Computed values

HSE06 hybrid DFT predicts that NaAgMgSiO<sub>4</sub> (Pc, No. 7) has a calculated direct band gap of 3.97 eV.
r2SCAN meta-GGA predicts that the (0001) surface of Fe2Al5 (P63/mmc) has a WF of 3.78 eV.
r²SCAN+U predicts that Co3AsO8 (C2/m) has a formation enthalpy of -1.04 eV/atom.
HSE06 hybrid DFT predicts that BaPbAl<sub>4</sub>B<sub>4</sub>O<sub>14</sub> (Amm2, No. 38) has a calculated band-gap energy of 5.99 eV.